When ZnSiN₂ (P3m1, trigonal) (+1% isotropic strain within the (112̄0) plane) is calculated with DFT-PBE (remark: without LO-TO splitting), the top zone-centre optical mode is 972 cm-1.
We ran DFT-PBEsol on Ag₂PdAl (P3m1, trigonal) (under an applied pressure of 2.5 GPa) (remark: doubtful) and found that its mean Fermi velocity ⟨v_F⟩ is 7.473 10⁵ m/s.
When Ba2RuNbO6 (P4/mmm) (+1% uniaxial strain along [110]) is calculated with DFT-PBEsol, the density of states within about 0.2 eV of the Fermi energy is 0.329 states/eV per atom, the spin polarisation in the vicinity of the Fermi level is -14.22 %, the max. atomic spin moment m_s is 0.726 Bohr magnetons, the E_strain is 0.946 meV/atom and the σ_uniaxial (tensile > 0) is 2.425 GPa.
When MnGa (Pm3̄m, cubic) is calculated with DFT-PBE (remark: not the ground state), the D_calc is 7.279 g/cm3, the average distance from each atom to its closest neighbor is 2.643 Å, the unit-cell edge length a is 3.052 Å and the average of the 8 shortest interatomic distances from the Ga site is 2.643 Å.
When Tl₂InScF₆ (Fm3̄m, cubic) is calculated with DFT-PBE (remark: doubtful: it includes the strain energy of another functional's geometry), the E_f is -2.69 eV atom⁻¹.
When Cs₂AgSbI₆ (P4/mmm, tetragonal) (+3.6% biaxial strain parallel to (100), zero out-of-plane strain) is calculated with WC, the direction-averaged in-plane stress σ_ip (positive for tension) is 1.259 GPa.
When TaNbO4 (Cmmm) is calculated with CHGNet 0.3.0 (machine-learned potential), the cell volume per atom is 12.2 Å3/atom.
When Mg3FeB8 (Cmmm) (+1.5% biaxial strain in the (001) plane, other dimensions held) is calculated with DFT-r2SCAN, the density of states within about 0.4 eV of the Fermi energy is 0.270 states/eV per atom, the spin polarisation in the vicinity of the Fermi level is -14.24 % and the max. atomic spin moment m_s is 3.029 Bohr magnetons.
We ran r²SCAN+rVV10 on IrOTe (P3m1, trigonal) and found that its density of states within about 0.2 eV of the Fermi energy is 0.977 states/eV per atom and its mean Fermi velocity ⟨v_F⟩ is 2.460 10⁵ m/s.
When CaLaAuSi3 (Amm2) is calculated with DFT-r2SCAN, the maximum distance from La to its first-shell neighbors is 3.314 Å.
When CdPbSSe (R3m) is calculated with DFT-PBEsol, the unit-cell edge length a is 4.076 Å, the lattice constant c is 19.92 Å, the D_calc is 7.486 g/cm3, the average distance from each atom to its closest neighbor is 2.815 Å, the minimum first-shell coordination distance d_min of S is 2.733 Å and the maximum distance from S to its first-shell neighbors is 2.959 Å.
When ordered Ga₀.₄Al₀.₆P₀.₂As₀.₈ (I4̄m2, tetragonal) is calculated with PET-OMat-S (machine-learned potential), the E_f is -0.44 eV atom⁻¹.
We ran PBE+U on CaMn₂O₃ (P2₁/m, monoclinic) and found that its E_f is -2.35 eV atom⁻¹.
When Cd2Ga2O5 (P-3m1) is calculated with rev-vdW-DF2, the cell volume per atom is 11.9 Å3/atom.
We ran MACE-MPA-0 (machine-learned potential) on Au₄Zn (R3̄m, rhombohedral) and found that its cell volume per atom is 17.5 Å3/atom.
When AlVC₂ (P3m1, trigonal) (-1% uniaxial strain parallel to [0001]) is calculated with PET-OMat-S (machine-learned potential), the E_strain is 0.805 meV/atom and the σ_uniaxial (tensile > 0) is -2.334 GPa.